Computed values

With r²SCAN, we obtain for AcRu₂Si₂ (I4/mmm) a number of 6d electrons per actinium atom in filled states of 2.1, an E_F-referenced center of mass of the occupied Ac 6d partial DOS of -3.16 eV, a number of 5f electrons per actinium atom in filled states of 0.5, an E_F-referenced center of mass of the occupied Ac 5f partial DOS of -3.23 eV, a number of 4d electrons per ruthenium atom in filled states of 7.5 and an E_F-referenced center of mass of the occupied Ru 4d partial DOS of -2.48 eV.